MgTiInC [P-6m2] by SevenNet-l3i5 (machine-learned potential) (remark: without LO-TO splitting) => highest optical phonon frequency at Γ 495 1/cm
LaH$_{2}$F [P6/mmm], ε = +1.6% along [11$\bar{2}$0], all other strain components zero by PBEsol (remark: without LO-TO splitting) => highest optical phonon frequency at Γ 1104 1/cm
ordered Sn$_{0.5}$Ge$_{0.5}$ [F$\bar{4}$3m] by LDA (remark: without LO-TO splitting) => highest optical phonon frequency at Γ 232 1/cm
MgGeZnO3 [P3m1], on the lattice of MgCdZnO3 by PBEsol (remark: without LO-TO splitting) => highest optical phonon frequency at Γ 601 1/cm
Mg$_{6}$WSO$_{12}$ [R$\bar{3}$] by PET-OMAD-S (machine-learned potential) (remark: without LO-TO splitting) => highest optical phonon frequency at Γ 852 1/cm
HgZnS2 [P3m1], +1.6% uniaxial strain along [0001], other dimensions held by PBE (remark: without LO-TO splitting) => highest optical phonon frequency at Γ 296 1/cm
B2 NiAl, +1.6% (111) biaxial strain by PBE (remark: without LO-TO splitting) => highest optical phonon frequency at Γ 303 1/cm
ordered W$_{0.5}$Mo$_{0.5}$O$_{3}$ [Amm2], -1% (001) biaxial strain by PBEsol (remark: without LO-TO splitting) => highest optical phonon frequency at Γ 997 1/cm
Sn$_{2}$HfTiO$_{6}$ [Pmm2] by PBE (remark: without LO-TO splitting) => highest optical phonon frequency at Γ 760 1/cm
Pb$_{2}$ZrRuO$_{6}$ [P4/mmm] by SevenNet-0 (machine-learned potential) (remark: without LO-TO splitting) => highest optical phonon frequency at Γ 636 1/cm
V$_{2}$Ag$_{4}$GaSi [R$\bar{3}$m] by SevenNet-l3i5 (machine-learned potential) (remark: without LO-TO splitting) => highest optical phonon frequency at Γ 190 1/cm
GeSe2 [I-42d] by PET-OMat-S (machine-learned potential) (remark: without LO-TO splitting) => highest optical phonon frequency at Γ 280 1/cm